a-InGaZnO4 at a low density of 5.53 g/cm³, O atom (bonded to 1 In, 1 Ga and 1 Zn at 1.80 to 2.17 Å), non-defective cell, melt-quench realization 1 | r²SCAN (remark: such values missed their lab check; a learned potential made the glass) | quadrupole coupling C_Q of ¹⁷O: 5.53 MHz | field-gradient asymmetry η: 0.86
amorphous Ga-Zn mixed oxide with a molar Ga-to-Zn ratio of 1:1, O atom (bonded to 2 Ga and 1 Zn; 3.62 Å from the defect) at an O vacancy holding one H (charge -1; as H on metal; the missing O was bonded to 2 Ga and 2 Zn; nearest metals Zn at 1.9 Å, Ga at 2.1 Å, Ga at 2.1 Å, Zn at 2.2 Å and Zn at 3.2 Å) | r²SCAN (remark: such values missed their lab check; a learned potential made the glass; metals trap two of the electrons, and in HSE06 such forms are almost never as stable as charge +1) | quadrupole coupling C_Q of ¹⁷O: -4.97 MHz | field-gradient asymmetry η: 0.68
amorphous oxide with a metal composition of In:Ga:Zn = 3:2:1, O atom (bonded to 3 In and 1 Ga at 2.00 to 2.23 Å), non-defective cell, melt-quench realization 2 | r2SCAN with semicore states (remark: such values missed their lab check; a learned potential made the glass) | quadrupole coupling C_Q of ¹⁷O: -2.34 MHz
amorphous In-Ga oxide (In:Ga = 2:1), O atom (bonded to 3 In at 2.05 to 2.14 Å), defect-free, quenched sample 2 | HSE06 on r2SCAN geometries (remark: such values missed their lab check; a learned potential made the glass) | quadrupole coupling C_Q of ¹⁷O: 2.43 MHz